Computed values

B₄PAs₂Sb [Pmm2] by hybrid DFT (HSE06) => theoretical lowest direct band-gap energy E_dir 1.419 eV, hole conductivity effective mass (directional harmonic mean) 0.258 m_e
Au₄PtBa [Cmmm], at 1 GPa by DFT (r2SCAN) => lowest zone-center optical phonon frequency (negative if imaginary) 49.15 1/cm
calcium zirconate (CaZrO₃) [R-3c] by r2SCAN+D3(BJ) => electron effective mass m* 0.73 m_e
InTi₄C₂Se [P-6m2] by DFT (PBEsol) (remark: without LO-TO splitting) => highest-frequency Γ mode without LO–TO splitting 629 1/cm
LaAl [Pm-3m] by DFT (PBEsol) => DOS within ~0.2 eV of E_F 0.451 states/eV per atom, Fermi-surface average of v_F 4.079 10⁵ m/s, direction-averaged ω_p 3.096 eV, orientationally averaged ρλ figure of merit 32.78 10⁻¹⁶ Ω m²
CsSrBiBr6 [P312] by HSE06+BSE => E_b (lowest direct exciton) 1.279 eV, lowest optically allowed excitonic transition energy 3.225 eV, refractive index at 589 nm including excitonic effects 2.055
Ag₄LaCa [Imm2] by PET-OMat-S (machine-learned potential) => isotropic shear modulus μ (Hill approximation) 13.99 GPa, aggregate Young's modulus Y (VRH) 38.50 GPa, isotropic Poisson ratio (VRH) 0.376, polycrystalline longitudinal sound velocity 3.187 km s⁻¹, aggregate shear-wave velocity V_S 1.420 km s⁻¹, θ_D^el 164.6 K
HfSnSiGeO₇ [P1] by DFT (PBEsol) => lowest zone-center optical phonon frequency (negative if imaginary) 63.88 1/cm
NbMnGa [I4mm] by RPA@r2SCAN (remark: doubtful: it includes the strain energy of another functional's geometry) => ΔE_f -0.15 eV per atom
CuPtNb₂ [I4/mmm] by N12 => volume per atom 15.4 Å³/atom
AlCrH₆ [R-3] by mBJ => total magnetic moment per atom 0.38 μ_B/atom
Sc₂LaSi₃ [P4/mmm] by DFT (r2SCAN) => ΔE_f -0.54 eV per atom